LaCeCu2O2S2 [P4mm] | HSE06 | computed band gap: 2.70 eV
AuMgRbS₂ [Cmme], 197Au Mössbauer spectroscopy | r2SCAN+rVV10 | quadrupole splitting ΔE_Q of Au: -5.90 mm/s | gold electric field gradient (V_zz): -53.2 ×10²¹ V/m² | EFG asymmetry parameter η at the Au site: 0.52
Ir₆RhFe₅ [Cmmm] | r²SCAN | rhodium electric field gradient (V_zz): 2.64 ×10²¹ V/m²
Tl2InVF6 [P-1] | r2SCAN + SOC | MAE/V: 0.0099 MJ/m³ | E_MCA: 0.011 meV per magnetic atom